## dihafnium silicide, slab model of the (100) surface, approximately 10 Å thick, with Zr on the outermost Hf sites
r2SCAN results
electron work function: 2.72 eV

## PtAg$_3$ (space group P$\bar{6}$m2, hexagonal)
HISS results
average DOS within approximately ±0.4 eV of the Fermi level: 0.260 states/eV per atom

## yttrium hexaboride (space group Pm$\bar{3}$m, cubic), nitrogen replacing boron (N$_{\mathrm{B}}$), 1 out of 48
r2SCAN+D3(BJ)-ATM+SOC results
remark: doubtful: it includes the strain energy of another functional's geometry
substitution energy E$_{sub}$: 2.67 eV

## W3ReS4Se4 (space group Pmm2), neutral Se-on-W antisite (site 1 of 3), 24-atom cell, from the pure elements
r2SCAN results
remark: doubtful: it includes the strain energy of another functional's geometry
formation energy: 5.51 eV

## NbRh (space group P2/m), (001) surface, 11.3 Å film
HSE03 results
average DOS within approximately ±0.2 eV of the Fermi level: 0.633 states/eV per atom

## Sc2Fe3Ir (space group R-3m), neutral Sc vacancy, 24-atom cell, from the pure elements
HSE06 results
remark: doubtful: it includes the strain energy of another functional's geometry
formation energy: 3.94 eV

## hafnium tungstate (space group P$\bar{3}$m1, trigonal), tantalum replacing tungsten (Ta$_{\mathrm{W}}$), 1 out of 6
PBEsol results
substitution energy E$_{sub}$: 0.83 eV

## rhombohedral bismuth iodide
rVV10 results
formation enthalpy: -0.84 eV atom⁻¹
measured: formation enthalpy = -36 kcal/mol, or -0.39 eV/atom (AsI3 type, 298 K)

## La$_6$RuTe$_5$ (space group C2/m, monoclinic), (010)-oriented surface, 13.4 Å slab
SCAN+rVV10 results
electron work function: 3.12 eV

## GaAl$_5$N$_3$P$_3$ (space group P3m1, trigonal), germanium replacing phosphorus (Ge$_{\mathrm{P}}$) (next to 4 Al), 1 out of 12
LDA results
remark: doubtful: it includes the strain energy of another functional's geometry
substitution energy E$_{sub}$: 1.90 eV

## InGa3Se3S (space group R3m), neutral Ga vacancy (next to 1 Ga and 3 Se), 32-atom cell
r2SCAN+D3(BJ) results
theoretical widest DOS gap near the Fermi level E$_F$: 0.623 eV
theoretical energy of the lowest unoccupied state relative to the highest occupied state: 0.000 eV

## HgInCl (space group I4/mmm), Zn substituting for Hg, 25% Zn
r2SCAN+rVV10 results
remark: doubtful: the k-mesh, or the interpolation on it, may be too coarse
average DOS within approximately ±0.4 eV of the Fermi level: 0.094 states/eV per atom

## Nb4B2SnAs (space group P-6m2)
MACE-MPA-0 (machine-learned potential) results
bulk modulus K: 191 GPa

## MoPt$_4$ (space group I4/mmm, tetragonal), (110)-oriented surface, 7.7 Å slab
LDA (VWN) results
remark: doubtful: it includes the strain energy of another functional's geometry
surface energy γ: 2.71 J/m2

## FeIrCo$_4$ (space group Pmmm, orthorhombic)
r2SCAN results
remark: not the ground state; doubtful: it includes the strain energy of another functional's geometry
formation enthalpy: 0.04 eV atom⁻¹

## KBiTe2 (space group R-3m), (11-20) surface, 6.8 Å film
HSE12 results
conduction band minimum below the vacuum level: 3.44 eV

## WTaAs$_3$ (space group C2/m, monoclinic), (100)-oriented surface, 16.6 Å slab
r2SCAN results
electron work function: 4.95 eV

## VTaC$_2$ (space group C2/m, monoclinic)
TM results
average DOS within approximately ±0.4 eV of the Fermi level: 0.443 states/eV per atom

## FeCo$_6$Pd$_2$ (space group C2/m, monoclinic)
r2SCAN results
average DOS within approximately ±0.4 eV of the Fermi level: 0.780 states/eV per atom
spin polarization around the Fermi energy: -66.76 %
highest spin magnetic moment among all atomic sites: 3.070 μ_B

## Sn$_2$Te$_5$ (space group C2/m, monoclinic), (100)-oriented surface, 11.7 Å slab
PBEsol results
conduction band minimum below the vacuum level: 3.99 eV

## CaPdNiAl5 (space group Imm2)
PBEsol results
average DOS within approximately ±0.2 eV of the Fermi level: 0.342 states/eV per atom
G$_{Hill}$: 47.40 GPa
Young's modulus E in the Hill approximation: 120.6 GPa
Hill-averaged Poisson ratio: 0.272
speed of sound (longitudinal, polycrystalline): 6.080 km s⁻¹
transverse sound velocity v$_t$ of the polycrystalline aggregate: 3.401 km s⁻¹

## RuAl$_5$ (space group I4/mcm, tetragonal), neutral interstitial aluminum (Al$_{\mathrm{i}}$), Ru-rich limit, 24-atom supercell
MS-B86bl results
formation energy: 1.36 eV

## Ru2Co3Ni5 (space group P3m1), Pt substituting for Ni (site 4 of 5), 6.67% Pt
r2SCAN results
average DOS within approximately ±0.4 eV of the Fermi level: 1.095 states/eV per atom
spin polarization around the Fermi energy: -37.88 %
highest spin magnetic moment among all atomic sites: 2.043 μ_B

## Ba$_4$CaZn (space group P4/mmm, tetragonal)
HISS results
theoretical band gap: 0.00 eV